crystal  space group  case  theory  remark  result
rearranged form of bare C54-TiSi2(001), after adsorbing 7.7 I per nm²  -  removal of one surface atom as TiI2(g), 1.57 nm² cell  RPBE//r²SCAN+rVV10  not checked against measurements; a rebuilt layer, which a real surface needn't reach; an upper bound  removal energy (at the easiest site found, with any ligands taken from the surface) 1.41 eV
a-In–Ga–Zn–O with cation ratio In:Ga:Zn = 1:1:2  -  O atom (bonded to 2 In and 2 Ga at 1.91 to 2.42 Å), defect-free, melt-quenched sample 7  r²SCAN  such values missed their lab check; a learned potential made the glass; the sign means little, as η is near 1  quadrupole coupling C_Q of ¹⁷O 2.96 MHz; field-gradient asymmetry η 0.92
a-GaZnO (Ga:Zn = 2:1)  -  O atom (neighbours Ga at 1.81 Å (which has 4 O), Zn at 1.84 Å (4 O), Zn at 1.95 Å (4 O)), non-defective cell, melt-quench realization 5, spectrum broadened by 1 eV, photon energies calibrated using the experimental ZnO peak  r²SCAN with a full core hole  such values missed their lab check; a learned potential made the glass  onset of the O K-edge absorption (where the cross-section reaches 0.25 Mb) 532.57 eV; centroid of the O K-edge absorption (over 528 to 548 eV) 538.79 eV; peak energy of the O K-edge absorption (1st of 3 peaks) 535.7 eV; peak energy of the O K-edge absorption (2nd of 3 peaks) 541.4 eV; peak energy of the O K-edge absorption (3rd of 3 peaks) 543.9 eV
In2O3 in the amorphous state  -  O atom (bonded to 4 In; 3.91 Å from the defect) at interstitial H (charge -1; as H on metal; nearest metals In at 1.9 Å, In at 2.0 Å, In at 2.9 Å, In at 3.3 Å and In at 3.4 Å)  r²SCAN  such values missed their lab check; a learned potential made the glass; the structure isn't a minimum in HSE06; usually not the lowest form at this charge  quadrupole coupling C_Q of ¹⁷O 2.15 MHz; field-gradient asymmetry η 0.70
gas-phase reaction GeCl4 + CH3C(O)OH → GeCl3OC(CH3)(O) + HCl  -  -  transition-state theory with Eckart tunneling on PW6B95-D3(BJ)//ωB97X-D3(BJ)  the same calculation in ωB97M-V missed its lab check on rates  log10 of the rate constant in cm³ molecule⁻¹ s⁻¹ (100 °C, high-pressure limit) -23.8; log10 of the rate constant in cm³ molecule⁻¹ s⁻¹ (200 °C, high-pressure limit) -21.9; log10 of the rate constant in cm³ molecule⁻¹ s⁻¹ (300 °C, high-pressure limit) -20.6; log10 of the rate constant in cm³ molecule⁻¹ s⁻¹ (400 °C, high-pressure limit) -19.6
HfZrO4  Pc  C on O's site next to interstitial H, on the O site with 2 Hf + 2 Zr neighbours at a mean 2.19 Å, net spin 1 μB at charge -2 and 0 μB at charge -3, in a metastable form at charge -2  r²SCAN  one charge is never the lowest (negative U); such energies were too low in their lab check  vertical emission energy if radiative (electron capture at charge -2) 1.30 eV; vertical photoionization energy (electron release from charge -3) 3.11 eV
thermal ALD of Al3Ti on Al-terminated Al3Ti(110) from Ti(N(CH3)2)3Cp, then Al(CH3)2Cl, then H2  -  doses: 10 Pa for 2 s then 100 Pa for 10 s then 100 Pa for 10 s, with 5 s purges  a mean-field microkinetic model on r²SCAN+rVV10//rev-vdW-DF2 (worse than guessing on published processes)  this model missed its lab check; the model has no sink for the precursor's carbon, so any that stays limits growth; saturation is unsure, as dense layers rebuild the surface; the cycles deposit an excess of the co-reactant's metal, with solid AlN favoured; the co-reactant alone keeps depositing its own metal; not yet steady  net Al growth per cycle (300 °C) 4.8 atoms/nm²; net Ti growth per cycle (300 °C) 0.00 atoms/nm²
Hf-substituted GaAs (F-43m, Ga-site dopant fraction 6.25%, dopant concentration 1.4×10²¹ cm⁻³)  -  periodic neutral impurities, r2SCAN lattice of the undoped host, spin-orbit coupling neglected  LAK on r²SCAN geometries  not checked against measurements  mean energy of the majority-spin Hf d level in the conduction band (above the valence band edge) 2.50 eV; bottom of the majority-spin Hf d level in the conduction band (above the valence band edge) 2.20 eV; top of the majority-spin Hf d level in the conduction band (above the valence band edge) 2.76 eV; filling of the majority-spin Hf d level in the conduction band 0.0 %; share on Hf of the majority-spin Hf d level in the conduction band 36 %
amorphous Ga-Zn oxide (Ga:Zn = 5:1)  -  Ga atom (bonded to 4 O at 1.83 to 1.90 Å) (the higher in coupling of 2 such), defect-free, quenched sample 3  HSE06 on r²SCAN geometries  such values missed their lab check; a learned potential made the glass  quadrupole coupling C_Q of ⁷¹Ga 19.6 MHz
amorphous Al2O3 (bare surface)  -  one impact of a neutral 25 eV Ar atom, impinging along the normal 0.1 Å from the top atom (O), path 0.10 Å from O at the top and 1.49 Å from Al sunk 0.5 Å below the top, 0 K substrate  r²SCAN molecular dynamics  not checked against measurements; one trajectory, not a mean; a learned potential made the glass  exit angle of the reflected Ar (from the normal) 39 degrees; scattering angle of the reflected Ar (from its incident direction) 141 degrees
a-InZnO (In:Zn = 2:1)  -  O atom (bonded to 3 In and 1 Zn at 2.09 to 2.24 Å), defect-free, melt-quenched sample 7  r²SCAN  such values missed their lab check; a learned potential made the glass  quadrupole coupling C_Q of ¹⁷O 3.82 MHz; field-gradient asymmetry η 0.63
bare MgO(100) surface  -  ligand transfer O* + POCl3 → O-POCl2* + Cl*, which hands Cl to a top Mg atom (originally bonded to 5 O), 1.41 nm^2 surface supercell  transition-state theory on rev-vdW-DF2//r²SCAN+rVV10  not checked against measurements; a lower path may exist  log10 of the rate of crossing the barrier in s⁻¹ (from the gas at 1 Torr, per free site, 150 °C) 2.8; log10 of the rate of crossing the barrier in s⁻¹ (from the gas at 1 Torr, per free site, 250 °C) 2.5; log10 of the rate of crossing the barrier in s⁻¹ (from the gas at 1 Torr, per free site, 350 °C) 2.2; log10 of the rate constant of crossing the barrier in s⁻¹ (from the start of the path, 150 °C) 8.6; log10 of the rate constant of crossing the barrier in s⁻¹ (from the start of the path, 250 °C) 9.3; log10 of the rate constant of crossing the barrier in s⁻¹ (from the start of the path, 350 °C) 9.8
a Ga vacancy near the interface of HfO2 on GaN(0001)  -  3.5 Å into the GaN from interface 1, the Ga face, (0001), of GaN against HfO2, at a site bonded to 4 N  r²SCAN  one site in one model; the defect moves or rebonds away from this site; includes a wider rearrangement of the stack; not converged with the cell's size; an unsure charge correction; the same calculation in HSE06 missed its lab check  effective correlation energy U (charge +3) 0.99 eV
reaction Ni(Me-amd)2* → Ni(CH3NC(CH3)NCH2)(Me-amd)* + H* on Al/Ni-terminated NiAl(110) precovered with 5.5 C2H5 per nm²  -  1.64 nm² cell, Me-amd: N,N'-dimethylacetamidinate  rev-vdW-DF2  this method missed its lab check on clean surfaces' barriers; the layer rearranges into a lower form than its reference; the barrier may be far too high, as the path may not begin at the reactant's lowest pose; counts from the reactant's rearranged layer; the top may be too high, as its layer is in a higher form than the reactant's; the search may have missed a lower arrangement of the layer; getting through the layer probably has a higher barrier  activation barrier from the adsorbed reactant 1.76 eV
ZrO2 with the monoclinic P21/c crystal structure  -  epitaxially strained to the (101) plane of the polar phase at +2% biaxial strain, in its own lowest-energy orientation  HSE06 on r²SCAN+rVV10 geometries  not checked against measurements  energy relative to the polar Pca21 film 7.5 meV per formula unit
COH* dissociation to CO* + H* on the (110) face of Al-terminated D0₂₃ (ZrAl3-type) ZrAl3  -  -  rev-vdW-DF2  not checked against measurements  reaction energy (each species adsorbed separately) -0.93 eV